## LiCaAs (space group Pnma), (001) surface, 11.8 Å film
LDA results
calculated smallest direct gap: 0.749 eV

## WMoSSe3 (space group P-6m2)
TM results
calculated maximum bandgap in the neighbourhood of the Fermi energy: 0.631 eV
calculated energy of the lowest unoccupied state relative to the highest occupied state: 0.631 eV

## famatinite-type Cu3AsSe4, Ge atom occupying a Cu lattice site (site 2 of 2), site fraction 1/12
r²SCAN results
energy of substitution: 0.90 eV

## Fe2C(010) surface (space group Pbcm), t_film = 7.3 Å
GAM results
magnetic moment per atom: 1.39 μ_B/atom

## BaNbP2O8 (space group P-3m1), Sn atom occupying a P lattice site, site fraction 1/6
r2SCAN+SOC results
electronic DOS in a window of about ±0.4 eV centered on the Fermi energy: 0.006 states/eV per atom

## Y7Pd2S2 (space group Imm2), (010) surface, 22.3 Å film
HISS results
electronic DOS in a window of about ±0.2 eV centered on the Fermi energy: 0.751 states/eV per atom

## Cd2Cu3Ga (space group P63/mmc)
r2SCAN+D4 results
remark: doubtful: it includes the strain energy of another functional's geometry
formation energy from the elements: -0.08 eV per atom

## Pt4Cu3Al3(11-20) surface (space group P3m1), t_film = 8.3 Å
r2SCAN+SOC results
electronic DOS in a window of about ±0.2 eV centered on the Fermi energy: 0.356 states/eV per atom